Calculated properties

## trigonal SnReMoS6 in P3m1
hybrid DFT (HSE06) results
calculated energy band gap: 0.00 eV

## tetragonal LaReIn5 in P4/mmm
DFT (r2SCAN) results
density of states N(E) averaged over approximately EF ± 0.2 eV: 0.486 states/eV per atom

## orthorhombic Mn3Co2Ni7 in Pmmm, 4 GPa
DFT (PBEsol) results
density of states N(E) averaged over approximately EF ± 0.4 eV: 1.289 states/eV per atom
spin polarization near the Fermi level: 22.50 %
max. atomic spin moment ms: 2.742 Bohr magnetons

## trigonal WTeO6 in P-3
SCAN results
median optical transition energy E_med: 5.142 eV

## monoclinic Y6O3N2 in C2/m
SevenNet-l3i5 (machine-learned potential) results
formation energy: -2.19 eV per atom

## monoclinic AgSbS16F6 in C2/c, 2 GPa
DD-r²SCANH results
calculated minimum vertical band gap: 4.111 eV

## hexagonal Lu2CN2O2 in P63/mmc
DFT (PBEsol) results
direction-averaged hole mass mh (harmonic mean): 2.356 m₀

## tetragonal In3GaAs3P in P4/mmm, (001)-plane biaxial strain: +2.4%
DFT (PBEsol) results
calculated energy band gap: 0.00 eV

## monoclinic C18H8N4O2 in C2/m, 2 GPa
r²SCAN+D3(BJ) results
direction-averaged hole mass mh (harmonic mean): 1.725 m₀

## cubic CaFe7O12 in Im-3
SevenNet-0 (machine-learned potential) results
remark: not the ground state
elastic stiffness coefficient c11: 79.01 GPa
elastic stiffness coefficient c12: 149.6 GPa
elastic stiffness coefficient c44: 68.70 GPa

## orthorhombic BaSrPb2Zn2N4 in Amm2
PET-MAD-S 1.6 (machine-learned potential) results
remark: without LO-TO splitting
maximum zone-center phonon frequency (no LO-TO splitting): 739 cm^-1

## cubic Pt3In7 in Im-3m
DFT (r2SCAN) results
length of lattice vector a: 9.517 angstrom
volumetric mass density: 10.70 g/cm3
mean nearest-neighbor separation: 2.796 angstrom
lab value: a = 9.435 Å (D8f)

## orthorhombic PbCu2GeO4 in I222
LDA+U results
calculated minimum vertical band gap: 1.460 eV

## NpS2 in P4/nmm
hybrid DFT (HSE06) results
density of states N(E) averaged over approximately EF ± 0.2 eV: 0.264 states/eV per atom
spin polarization near the Fermi level: 44.70 %
max. atomic spin moment ms: 3.515 Bohr magnetons

## trigonal Zr3TaC2 in P-3m1
MACE-MPA-0 (machine-learned potential) results
formation energy: -0.60 eV per atom

## SrBi2S4 in Cmcm
DFT-LDA results
calculated energy band gap: 0.88 eV

## triclinic CH3F2NOS in P-1, 2 GPa
r²SCAN+D4 results
electron effective mass: 1.09 m₀

## monoclinic V2TaC2 in C2/c
BEEF-vdW results
V/N: 11.3 Å³/atom

## hexagonal TaCo3 in P63/mmc
DFT (PBEsol) results
elastic stiffness coefficient c33: 519.8 GPa
elastic stiffness coefficient c44: 126.6 GPa
ν_VRH: 0.285
longitudinal wave speed cL in a polycrystal: 5.986 km s⁻¹
polycrystalline shear wave velocity: 3.280 km s⁻¹
Debye temperature from elastic wave velocities: 481.6 K

## cubic RuAu7 in Fm-3m
HSEsol results
density of states N(E) averaged over approximately EF ± 0.2 eV: 0.511 states/eV per atom

## tetragonal CeRu2As2 in I4/mmm, (001)-plane biaxial strain: +2%
PBEsol+SOC results
calculated energy band gap: 0.00 eV

## triclinic Al2InGaSe2S2 in P1
PET-OMat-S+D3(BJ) (machine-learned potential) results
remark: doubtful: it relaxed to a cell whose proportions differ from the given one's by over 8%
bulk modulus B0: 22 GPa

## C12H14N4O6Hg in P-1
GW (G₀W₀@HSE06) results
calculated energy band gap: 5.19 eV

## rhombohedral AgCu2Al4 in R-3m, 6 GPa
DFT (r2SCAN) results
(V − V0)/V0: -4.757 %

## B2 PdIn
SCAN results
reflectance at 589 nm: 43.10 %
refractive index n (λ = 589 nm): 1.608
extinction coefficient at 589 nm: 2.122
refractive index n (λ = 193 nm): 1.823
extinction coefficient at 193 nm: 2.175

## Ti6RuRh in I4/mmm
hybrid DFT (HSE06) results
formation energy: -0.48 eV per atom

## cubic Pb2FeMoO6 in Fm-3m
DFT (PBEsol) results
formation energy: -1.48 eV per atom

## rhombohedral CB4Cl6O in R3m, 0.5 GPa
r²SCAN+D3(BJ) results
remark: without LO-TO splitting
maximum zone-center phonon frequency (no LO-TO splitting): 2199 cm^-1

## RbBaHgBi in F-43m
DFT (PBEsol) results
electron effective mass: 0.16 m₀

## cubic AgMnF3 in Pm-3m
PET-OMat-S (machine-learned potential) results
VRH shear modulus G: 18.19 GPa
polycrystalline Young's modulus (Hill): 50.30 GPa
elastic stiffness coefficient c11: 119.7 GPa
elastic stiffness coefficient c12: 47.22 GPa
elastic stiffness coefficient c44: 11.03 GPa
ν_VRH: 0.383

## cubic KYbBr3 in Pm-3m, (111)-plane biaxial strain: +0.75%
MACE-MPA-0 (machine-learned potential) results
E(ε) − E(0): 0.421 meV/atom
average of the two in-plane principal stresses (tension taken as positive): 0.242 GPa

## tetragonal WCo2Pt in P4/mmm
r²SCAN-L results
remark: doubtful: the average over energy may be far from the value at the Fermi level itself, and can even change the other way
density of states N(E) averaged over approximately EF ± 0.2 eV: 0.897 states/eV per atom